First-principles data

Q: What does PBE+U give for KMnFeF6 (C2/c)?
A: The magnetic moment is 0.00 μB/atom.

Task: estimate the PET-MAD-S 1.6 (machine-learned potential) result for titanium molybdenum nitride (TiMoN₂) (C2/m) ((100) in-plane biaxial strain of +1.6%).
Answer: volume per atom 10.1 Å³/atom

Task: estimate the DFT (PBE) result for Al₂PSb (R3m).
Answer: a-axis lattice constant 4.142 angstrom, c 20.41 angstrom, theoretical density 3.396 g/cm^3, mean nearest-neighbour distance 2.468 angstrom, minimum first-shell coordination distance d_min of P 2.387 angstrom and maximum first-shell bond length around phosphorus 2.488 angstrom

Task: estimate the DFT (PBEsol) result for Mg₂HgSeTe₂ (P3m1) ((0001) plane strained biaxially by +2.4%, remaining dimensions unchanged).
Answer: energy difference ΔE with respect to the unstrained lattice 10.28 meV/atom and average in-plane stress (σ_xx + σ_yy)/2 (tensile > 0) 2.099 GPa

Q: What does DFT (PBE) give for PbCdTe2 (R-3m) (+0.5% biaxial strain in the (0001) plane)?
A: The volume per atom is 31.8 Å³/atom.

Q: What does r2SCAN meta-GGA give for HfPdAl intermetallic (F-43m)?
A: The lowest optical-branch frequency at the BZ center (negative for an imaginary mode) is 165.3 cm^-1.

Q: What does DFT (PBEsol) give for Ga₂SbBr (R-3m) (cell parameters taken from Ga₂SbCl)?
A: The density of electronic states g(E) within roughly 0.2 eV on either side of the Fermi level is 0.508 states/eV per atom and the average Fermi velocity is 6.088 10⁵ m/s.

Task: estimate the GFN1-xTB (tight binding) result for SnSiGe₂ (P-4m2) (+3.6% uniaxial deformation along [001]).
Answer: energy difference ΔE with respect to the unstrained lattice 5.904 meV/atom and axial stress under uniaxial loading (tensile positive) 2.131 GPa